Simulation summary

- lone zirconium atom on a free-standing one-layer 1H-MoTe2 membrane with one vacant Te column (two Te atoms missing): HSE06+rVV10 on r2SCAN+rVV10 geometries (remark: not checked against measurements; leaving the opening costs more; at its deepest site the atom has taken the place of one Mo, which it pushed off) permeation barrier across the sheet, referenced to the lowest-energy site 1.60 eV
- Bi adatom on freestanding 1H-MoS2 (monolayer) with one Mo atom substituted by Re: r2SCAN+rVV10 (remark: not checked against measurements; assumes that the spin changes freely) permeation barrier across the sheet, referenced to the lowest-energy site 6.83 eV
- single Mn atom on unsupported pristine trigonal-prismatic (1H) monolayer WSe2 at 6% equibiaxial tensile strain: RPBE on r2SCAN+rVV10 geometries (remark: not checked against measurements; assumes that the spin changes freely) permeation barrier across the sheet, referenced to the lowest-energy site 1.45 eV
- one hafnium atom on an unsupported 1H-WSe2 monolayer with two neighbouring columns of selenium removed: RPBE on r2SCAN+rVV10 geometries (remark: not checked against measurements; leaving the opening costs more; at its deepest site the atom has taken the place of one W, which it pushed off) permeation barrier across the sheet, referenced to the lowest-energy site 1.56 eV
- Y adatom on free-standing 1L 1H-MoTe2 with one top-face Te atom exchanged for O: r2SCAN+rVV10 (remark: not checked against measurements; assumes that the spin changes freely; at its deepest site the atom has taken the place of one Mo, which it pushed off) permeation barrier across the sheet, referenced to the lowest-energy site 2.88 eV
- one cadmium atom on free-standing monolayer 1H-MoTe2 with one molybdenum vacancy: rev-vdW-DF2 on r2SCAN+rVV10 geometries (remark: not checked against measurements; assumes that the spin changes freely) permeation barrier across the sheet, referenced to the lowest-energy site 1.12 eV
- one Y atom on free-standing monolayer 1H-MoSe2 with a vacancy of one Mo and all its six Se neighbours: HSE06+rVV10 on r2SCAN+rVV10 geometries (remark: not checked against measurements; the empty opening is metastable; leaving the opening costs more) permeation barrier across the sheet, referenced to the lowest-energy site 0.17 eV
- one In atom on free-standing monolayer 1H-MoTe2 with two Te vacancies, one in each face and as close as they can be: HSE06+rVV10 on r2SCAN+rVV10 geometries (remark: not checked against measurements; the top is a crossing of two electronic states; assumes that the spin changes freely; leaving the opening costs more; at its deepest site the atom has taken the place of one Mo, which it pushed off) permeation barrier across the sheet, referenced to the lowest-energy site 1.25 eV
- single Zr atom on suspended single-layer 1T-SnS2 with one V_S in the top face: RPBE on r2SCAN+rVV10 geometries (remark: not checked against measurements; may not be converged; the highest hop lies on one face, not in the crossing; a lower state that displaces an atom of the sheet isn't counted) permeation barrier across the sheet, referenced to the lowest-energy site 2.58 eV
- one strontium atom on an unsupported 1H-MoS2 monolayer with two neighbouring columns of sulfur removed: RPBE on r2SCAN+rVV10 geometries (remark: not checked against measurements; assumes that the spin changes freely; a lower state that displaces an atom of the sheet isn't counted) permeation barrier across the sheet, referenced to the lowest-energy site 5.06 eV
- one Hf atom on free-standing monolayer 1T-SnS2 with one S vacancy in the upper face: RPBE on r2SCAN+rVV10 geometries (remark: not checked against measurements; may not be converged; the highest hop lies on one face, not in the crossing; a lower state that displaces an atom of the sheet isn't counted) permeation barrier across the sheet, referenced to the lowest-energy site 2.74 eV